Mo2S2SeTe, sheet, +0.8% biaxial strain in its plane
functional: r²SCAN+rVV10
electron band mass: 0.51 m_e

CuHg2ScSe4 (#8)
functional: HSE06
calculated band gap: 1.06 eV

ZrAl<sub>2</sub>SrO<sub>6</sub> (R32)
functional: rigid-ion Morse (force field)
mean atomic volume: 10.4 Å3/atom

C<sub>18</sub>H<sub>4</sub>Cl<sub>4</sub>As<sub>4</sub>S<sub>4</sub> (P-1), under an applied pressure of 2 GPa
functional: HSE06+D3(BJ)
calculated minimum direct band gap: 1.631 eV

GaAlMn<sub>2</sub>Ge<sub>2</sub> (Imma), without spin polarization
functional: PBEsol
density of states within about 0.4 eV of the Fermi energy: 0.991 states/eV per atom
energy referenced to the solution from a ferromagnetic initial guess: 179.5 meV per Mn atom

GaAl2P3 (P3m1)
functional: PBEsol
mean atomic volume: 20.4 Å3/atom

Al<sub>4</sub>In<sub>2</sub>P<sub>3</sub>As<sub>3</sub> (P3m1)
functional: PBEsol
electron band mass: 0.36 m_e

ordered GaP<sub>0.6</sub>As<sub>0.4</sub> (C2)
functional: r2SCAN
mean atomic volume: 21.2 Å3/atom